First-principles data

* 4H-SiC (space group P63mc), N on C's site next to interstitial N, on the quasi-cubic site of C, net spin 1 μB at charge +1 and 0 μB at charge 0, in a metastable form at charge 0: DD-r2SCAN (remark: it has rearranged away from the named sites) configuration-coordinate difference ΔQ between the q = +1 and q = 0 equilibrium geometries 2.55 amu^½ Å, largest single-atom relaxation between charge states +1 and 0 0.37 angstrom
* alpha-quartz SiO₂, Zr_Si-Zr_Si associate, overall spin moment 0 μB when the defect charge is 0, 1 μB when it is -1, metastable arrangement when it is -1: r2SCAN (remark: the same atoms are lower as another defect; the pair isn't bound at some charges) configuration-coordinate difference ΔQ between the q = 0 and q = -1 equilibrium geometries 6.30 amu^½ Å, largest single-atom relaxation between charge states 0 and -1 0.63 angstrom
* InGaZnO₄ (indium gallium zinc oxide) (space group P2/m, No. 10), Si_Ga-V_Ga associate, cation-ordered structure, total magnetic moment 1 μB for q = -1 and 0 μB for q = -2, metastable configuration at q = -1: HISS (remark: one charge is never the lowest (negative U)) configuration-coordinate difference ΔQ between the q = -1 and q = -2 equilibrium geometries 3.80 amu^½ Å, largest single-atom relaxation between charge states -1 and -2 0.22 angstrom
* zinc-blende GaAs, Rh_Ga, net magnetization 1 μB (q = +1), 2 μB (q = 0): HSE06 (remark: the spin is unsure) configuration-coordinate difference ΔQ between the q = +1 and q = 0 equilibrium geometries 2.54 amu^½ Å, largest single-atom relaxation between charge states +1 and 0 0.11 angstrom
* HfSiO4 (space group I41/amd), F on O's site, net spin 0 μB at charge +1 and 1 μB at charge 0: HISS (remark: one charge is never the lowest (negative U)) configuration-coordinate difference ΔQ between the q = +1 and q = 0 equilibrium geometries 4.86 amu^½ Å, largest single-atom relaxation between charge states +1 and 0 0.70 angstrom
* an As vacancy near the interface of pseudomorphic Al0.25Ga0.75As on GaAs(001), 0.7 Å into the GaAs from interface 1, at a site bonded to 4 Ga: HSE06 (remark: one site in one model; one charge is only metastable; this method missed its lab check) configuration-coordinate difference ΔQ between the +3 and +1 charge states 14.6 amu^½ Å
* O vacancy near the interface between amorphous SiO₂ and monolayer MoS₂, SiO₂ on top, within a-SiO₂, 7.3 Å beyond interface 2, first shell of 2 Si: HSE06+D3(BJ) (remark: one site in one model; one charge is only metastable; this method missed its lab check; includes rebonding) configuration-coordinate difference ΔQ between the +1 and 0 charge states 9.7 amu^½ Å
* monoclinic HfO₂, La_Hf-Zr_Hf associate, net magnetization 1 μB (q = 0), 0 μB (q = -1): r2SCAN configuration-coordinate difference ΔQ between the q = 0 and q = -1 equilibrium geometries 3.20 amu^½ Å, largest single-atom relaxation between charge states 0 and -1 0.19 angstrom
* Ga vacancy in the interface region of an Al₂O₃ overlayer on Ga-terminated GaAs(001), 3.2 Å into the GaAs from interface 1, the upper cation-terminated (001) face of GaAs against Al₂O₃, site bonded to 4 As: HSE06 (remark: one site in one model; includes a wider rearrangement of the stack; the defect moves or rebonds away from this site; not converged with the cell's size; this method missed its lab check; includes rebonding) configuration-coordinate difference ΔQ between the +3 and +1 charge states 11.2 amu^½ Å
* bixbyite In₂O₃, Ru_In, at the In site with 6 O neighbors (average distance 2.18 Å), spin moment 3 μB in the +2 charge state and 2 μB in the +1 charge state: r2SCAN configuration-coordinate difference ΔQ between the q = +2 and q = +1 equilibrium geometries 1.35 amu^½ Å, largest single-atom relaxation between charge states +2 and +1 0.09 angstrom
* substitutional zinc (Zn_Al) near the interface in an amorphous Al₂O₃-on-InGa₃Zn₂O₈ stack, both layers amorphous, within a-InGa₃Zn₂O₈, 0.2 Å beyond interface 1, first shell of 5 O: HSE06 (remark: one site in one model; involves a charge at which the stack's own anions bond to each other; this method missed its lab check; includes rebonding) configuration-coordinate difference ΔQ between the +1 and -1 charge states 10.4 amu^½ Å
* α-Al2O3 (space group R-3c), Re on Al's site, net spin 2 μB at charge +2 and 3 μB at charge +1: HISS configuration-coordinate difference ΔQ between the q = +2 and q = +1 equilibrium geometries 1.08 amu^½ Å, largest single-atom relaxation between charge states +2 and +1 0.11 angstrom
* monoclinic ZrO₂ (space group P2₁/c, No. 14), C_O, 3-coordinate O site, mean O–Zr bond length 2.09 Å, spin-only moments 1 μB (charge +5) and 0 μB (charge +4), charge +4 in a higher-lying local minimum: r2SCAN (remark: it has rearranged away from the named sites; one charge is never the lowest (negative U)) configuration-coordinate difference ΔQ between the q = +5 and q = +4 equilibrium geometries 2.75 amu^½ Å, largest single-atom relaxation between charge states +5 and +4 0.23 angstrom
* diamond (C), O_C, net magnetization 0 μB (q = +2), 1 μB (q = +1): DD-r2SCAN configuration-coordinate difference ΔQ between the q = +2 and q = +1 equilibrium geometries 1.44 amu^½ Å, largest single-atom relaxation between charge states +2 and +1 0.27 angstrom
* Ga on Si's site near the interface of SiO2 on the polar faces of GaN, 1.3 Å into the amorphous SiO2 from interface 2, the N face, (000-1), of GaN against SiO2, at a site bonded to 1 N + 3 O: HSE06 (remark: one site in one model; a metastable level; involves a charge at which the stack's own anions bond to each other; this method missed its lab check; includes rebonding) configuration-coordinate difference ΔQ between the +1 and 0 charge states 12.9 amu^½ Å
* interstitial oxygen close to the interface between Al₂O₃ and Al₀.₂₅Ga₀.₇₅N(0001), 5.9 Å into the Al0.25Ga0.75N from interface 1, the Ga face, (0001), of Al0.25Ga0.75N against Al2O3, bonded to 1 Al + 3 Ga at charge +2, bonded to 1 Al + 2 Ga at charge -2: HSE06 (remark: one site in one model; its depth differs with its charge; this method missed its lab check; includes rebonding) configuration-coordinate difference ΔQ between the 0 and -2 charge states 13.2 amu^½ Å
* periclase (MgO), Pd_Mg, net magnetization 1 μB (q = -1), 0 μB (q = -2): r2SCAN configuration-coordinate difference ΔQ between the q = -1 and q = -2 equilibrium geometries 3.55 amu^½ Å, largest single-atom relaxation between charge states -1 and -2 0.30 angstrom
* wurtzite GaN (space group P63mc), B on Ga's site next to Li on Ga's site, net spin 0 μB at charge 0 and 1 μB at charge -1: r2SCAN (remark: the same atoms are lower as another defect; the spin is unsure; one charge would lose its carrier to a band) configuration-coordinate difference ΔQ between the q = 0 and q = -1 equilibrium geometries 4.62 amu^½ Å, largest single-atom relaxation between charge states 0 and -1 0.62 angstrom
* interstitial O near the SiO₂/4H-SiC interfaces on both polar faces, C-face (0001̄) 4H-SiC/a-SiO₂ interface 2, 5.0 Å on the SiO₂ side, bonded to 2 Si in the 0 state and to 2 Si in the -2 state: HSE06 (remark: one site in one model; its depth differs with its charge; this method missed its lab check; includes rebonding) configuration-coordinate difference ΔQ between the 0 and -1 charge states 12.6 amu^½ Å
* wurtzite ZnO, Co_Zn, net magnetization 4 μB (q = +1), 3 μB (q = 0): HSE06 configuration-coordinate difference ΔQ between the q = +1 and q = 0 equilibrium geometries 1.32 amu^½ Å, largest single-atom relaxation between charge states +1 and 0 0.12 angstrom
* zinc-blende InP (space group F4̄3m, No. 216), Ru_In, net magnetization 1 μB (q = 0), 2 μB (q = -1): DD-r2SCAN configuration-coordinate difference ΔQ between the q = 0 and q = -1 equilibrium geometries 2.57 amu^½ Å, largest single-atom relaxation between charge states 0 and -1 0.11 angstrom
* beta-Si₃N₄ (space group P6₃/m, No. 176), O_N-V_N associate, at N sites with 3 Si neighbors (average 1.73 Å) and 3 Si neighbors (average 1.74 Å), spin moment 0 μB in the +2 charge state and 1 μB in the +1 charge state, with the +2 charge state in a metastable structure: DD-r2SCAN (remark: one charge is never the lowest (negative U); the pair isn't bound at some charges) configuration-coordinate difference ΔQ between the q = +2 and q = +1 equilibrium geometries 3.60 amu^½ Å, largest single-atom relaxation between charge states +2 and +1 0.49 angstrom
* gallium vacancy near the interface of Al₂O₃ with the (110) surface of In₀.₅Ga₀.₅As, site 5.0 Å inside In₀.₅Ga₀.₅As from interface 1, where the upper (110) face of In₀.₅Ga₀.₅As meets Al₂O₃, with 4 As nearest neighbours: HSE06 (remark: one site in one model; includes a wider rearrangement of the stack; the defect moves or rebonds away from this site; not converged with the cell's size; this method missed its lab check; includes rebonding) configuration-coordinate difference ΔQ between the +1 and -3 charge states 30.2 amu^½ Å
* interstitially incorporated O close to where the HfO₂/SiO₂ stack meets a strained Si₀.₅Ge₀.₅(001) layer pseudomorphic to Si, a-SiO₂ region, 0.1 Å from interface 1 (top face of Si₀.₅Ge₀.₅(001) facing SiO₂), 2×Si at q = 0, 2×Si at q = -2: HSE06 (remark: one site in one model; one charge is only metastable; the defect moves or rebonds away from this site; not converged with the cell's size; this method missed its lab check; includes rebonding) configuration-coordinate difference ΔQ between the 0 and -2 charge states 20.0 amu^½ Å
* HfZrO₄ (hafnium zirconium oxide) (space group Pc, No. 7), Fe_Hf, overall spin moment 4 μB when the defect charge is +2, 5 μB when it is +1, metastable arrangement when it is +1: r2SCAN (remark: the same atoms are lower as another defect) configuration-coordinate difference ΔQ between the q = +2 and q = +1 equilibrium geometries 2.91 amu^½ Å, largest single-atom relaxation between charge states +2 and +1 0.26 angstrom
* tetragonal TiSrO₃, Cd_Ti, overall spin moment 1 μB when the defect charge is +1, 0 μB when it is 0, metastable arrangement when it is 0: HSE06 (remark: depends on the cell's size; may include a distortion of the host itself) configuration-coordinate difference ΔQ between the q = +1 and q = 0 equilibrium geometries 3.33 amu^½ Å, largest single-atom relaxation between charge states +1 and 0 0.41 angstrom
* zinc-blende BAs, As_B, net magnetization 1 μB (q = +1), 0 μB (q = 0): HSE06 configuration-coordinate difference ΔQ between the q = +1 and q = 0 equilibrium geometries 0.68 amu^½ Å, largest single-atom relaxation between charge states +1 and 0 0.04 angstrom
* A-type La₂O₃, Sb_La, overall spin moment 1 μB when the defect charge is -1, 0 μB when it is -2, metastable arrangement when it is -1: DD-r2SCAN (remark: one charge is never the lowest (negative U)) configuration-coordinate difference ΔQ between the q = -1 and q = -2 equilibrium geometries 3.73 amu^½ Å, largest single-atom relaxation between charge states -1 and -2 0.25 angstrom
* diamond cubic Si, Al_Si-Cᵢ associate, overall spin moment 1 μB when the defect charge is 0, 0 μB when it is -1, metastable arrangement when it is -1: r2SCAN configuration-coordinate difference ΔQ between the q = 0 and q = -1 equilibrium geometries 0.80 amu^½ Å, largest single-atom relaxation between charge states 0 and -1 0.08 angstrom
* interstitial H near the interface of GeO2 on Ge(110), 4.8 Å into the amorphous GeO2 from interface 2, bonded to 1 O at charge +1, bonded to 1 O at charge -1: HSE06 (remark: one site in one model; one charge is only metastable; the H stays a proton, with its electrons on the stack's own atoms; its depth differs with its charge; this method missed its lab check; includes rebonding) configuration-coordinate difference ΔQ between the +1 and -1 charge states 15.3 amu^½ Å
* rutile SnO2 (space group P42/mnm), Al on Sn's site, net spin 1 μB at charge 0 and 0 μB at charge -1: HISS configuration-coordinate difference ΔQ between the q = 0 and q = -1 equilibrium geometries 3.04 amu^½ Å, largest single-atom relaxation between charge states 0 and -1 0.22 angstrom
* rutile TiO₂, Os_Ti, net magnetization 0 μB (q = +4), 1 μB (q = +3): HISS (remark: an unsure charge correction; depends on the cell's size) configuration-coordinate difference ΔQ between the q = +4 and q = +3 equilibrium geometries 2.61 amu^½ Å, largest single-atom relaxation between charge states +4 and +3 0.11 angstrom